{"compound": "Mg3ZrCu4", "space_group": "R-3m", "system": "neutral Zr-on-Mg antisite (14-fold site), 32-atom cell", "method": "r2SCAN", "mean outward shift of the defect site's first shell of neighbours [Å]": 0.022, "largest shift of a host atom [Å]": 0.155}
{"compound": "ordered In₀.₅Ga₀.₅As₀.₃₇₅Sb₀.₆₂₅", "space_group": "P1, no. 1", "system": "neutral gallium vacancy (site 3 of 4), 32-atom host supercell", "method": "r2SCAN", "mean outward shift of the defect site's first shell of neighbours [Å]": -0.300, "largest shift of a host atom [Å]": 0.393}
{"compound": "Ga₂BaO₄", "space_group": "Ama2, no. 40", "system": "neutral gallium vacancy, 42-atom host supercell", "method": "HSE06", "mean outward shift of the defect site's first shell of neighbours [Å]": -0.031, "largest shift of a host atom [Å]": 1.341}
{"compound": "In7GaP2As6", "space_group": "Pmm2", "system": "neutral Ga-on-As antisite (site 2 of 4), 32-atom cell", "method": "r2SCAN", "mean outward shift of the defect site's first shell of neighbours [Å]": 0.005, "largest shift of a host atom [Å]": 0.037}
{"compound": "AlMnSc", "space_group": "Imma, no. 74", "system": "neutral manganese antisite on the aluminum site, 36-atom host supercell", "method": "r2SCAN", "mean outward shift of the defect site's first shell of neighbours [Å]": -0.023, "largest shift of a host atom [Å]": 0.061}
{"compound": "MnFe4Ni", "space_group": "P-1", "system": "neutral Fe vacancy (next to 9 Fe, 1 Mn and 2 Ni), 36-atom cell", "method": "PBEsol", "remark": "doubtful", "mean outward shift of the defect site's first shell of neighbours [Å]": -0.027, "largest shift of a host atom [Å]": 0.100}
{"compound": "CuTaGe₂", "space_group": "P4/nmm, no. 129", "system": "neutral tantalum vacancy, 32-atom host supercell", "method": "r2SCAN", "mean outward shift of the defect site's first shell of neighbours [Å]": -0.045, "largest shift of a host atom [Å]": 0.078}
{"compound": "Zn₂Ca", "space_group": "P6₃/mmc, no. 194", "system": "neutral zinc vacancy (12-fold site), 36-atom host supercell", "method": "r2SCAN", "mean outward shift of the defect site's first shell of neighbours [Å]": 0.013, "largest shift of a host atom [Å]": 0.150}
{"compound": "ordered HfS₀.₅Te₁.₅", "space_group": "C2/m, no. 12", "system": "neutral sulfur vacancy, 36-atom host supercell", "method": "r2SCAN+D3(BJ)", "mean outward shift of the defect site's first shell of neighbours [Å]": 0.433, "largest shift of a host atom [Å]": 0.481}
{"compound": "Cd₆SSe₂Te₃", "space_group": "Pmm2, no. 25", "system": "neutral tellurium antisite on the cadmium site (site 1 of 4), 24-atom host supercell", "method": "r2SCAN", "mean outward shift of the defect site's first shell of neighbours [Å]": 0.153, "largest shift of a host atom [Å]": 0.445}
{"compound": "Al₄Ni₅Zr", "space_group": "P4/mmm, no. 123", "system": "neutral nickel vacancy (site 3 of 3), 40-atom host supercell", "method": "r2SCAN", "remark": "doubtful: the result may have an error that comes from the set-up or the analysis", "mean outward shift of the defect site's first shell of neighbours [Å]": -0.021}
{"compound": "Ni₆Pt₂LaCaB₂", "space_group": "P6/mmm, no. 191", "system": "neutral boron antisite on the platinum site, 36-atom host supercell", "method": "r2SCAN", "mean outward shift of the defect site's first shell of neighbours [Å]": -0.020, "largest shift of a host atom [Å]": 0.066}
{"compound": "TaZr₂Hf₂S₁₀", "space_group": "P3̄m1, no. 164", "system": "neutral sulfur vacancy (site 5 of 5), 45-atom host supercell", "method": "r2SCAN+D3(BJ)", "mean outward shift of the defect site's first shell of neighbours [Å]": 0.303, "largest shift of a host atom [Å]": 0.321}
{"compound": "CuRu₂Ti₃", "space_group": "P4/mmm, no. 123", "system": "neutral copper antisite on the titanium site (next to 8 Ru), 24-atom host supercell", "method": "r2SCAN", "mean outward shift of the defect site's first shell of neighbours [Å]": 0.040, "largest shift of a host atom [Å]": 0.115}
{"compound": "YbCo2", "space_group": "Fd-3m", "system": "neutral Yb vacancy, 24-atom cell", "method": "PBEsol", "mean outward shift of the defect site's first shell of neighbours [Å]": -0.037, "largest shift of a host atom [Å]": 0.357}
{"compound": "Zn₃CuRh₄", "space_group": "I4/mmm, no. 139", "system": "neutral rhodium antisite on the zinc site (site 2 of 2), 32-atom host supercell", "method": "r2SCAN", "mean outward shift of the defect site's first shell of neighbours [Å]": 0.035, "largest shift of a host atom [Å]": 0.079}
{"compound": "RhIrBaP₂", "space_group": "I4̄m2, no. 119", "system": "neutral barium vacancy, 25-atom host supercell", "method": "r2SCAN", "mean outward shift of the defect site's first shell of neighbours [Å]": -0.034, "largest shift of a host atom [Å]": 0.232}
{"compound": "CaLaCuSSe2", "space_group": "Cmcm", "system": "neutral La vacancy, 36-atom cell", "method": "r2SCAN", "mean outward shift of the defect site's first shell of neighbours [Å]": 0.024, "largest shift of a host atom [Å]": 0.155}
{"compound": "SnLaMg", "space_group": "P6₃/mmc, no. 194", "system": "neutral magnesium antisite on the tin site, 36-atom host supercell", "method": "r2SCAN", "mean outward shift of the defect site's first shell of neighbours [Å]": -0.005, "largest shift of a host atom [Å]": 0.244}
{"compound": "ScCaSb", "space_group": "P4/nmm, no. 129", "system": "neutral scandium antisite on the calcium site, 24-atom host supercell", "method": "r2SCAN", "mean outward shift of the defect site's first shell of neighbours [Å]": -0.049, "largest shift of a host atom [Å]": 0.091}
{"compound": "Ga₄PtRh₃Sr₂", "space_group": "P4̄m2, no. 115", "system": "neutral platinum antisite on the gallium site (site 2 of 3), 30-atom host supercell", "method": "r2SCAN", "mean outward shift of the defect site's first shell of neighbours [Å]": 0.115, "largest shift of a host atom [Å]": 0.118}
{"compound": "SnFe₂Mn", "space_group": "R3̄m, no. 166", "system": "neutral tin antisite on the iron site, 32-atom host supercell", "method": "PBEsol", "remark": "doubtful", "mean outward shift of the defect site's first shell of neighbours [Å]": 0.057, "largest shift of a host atom [Å]": 0.288}
{"compound": "Ga₄Au₃PdY₂", "space_group": "P4̄m2, no. 115", "system": "neutral gold vacancy (5-fold site), 30-atom host supercell", "method": "r2SCAN", "mean outward shift of the defect site's first shell of neighbours [Å]": -0.328, "largest shift of a host atom [Å]": 0.343}
{"compound": "Ni₂Co₅Mn", "space_group": "P4/mmm, no. 123", "system": "neutral nickel vacancy (next to 12 Co), 32-atom host supercell", "method": "r2SCAN", "mean outward shift of the defect site's first shell of neighbours [Å]": -0.045, "largest shift of a host atom [Å]": 0.049}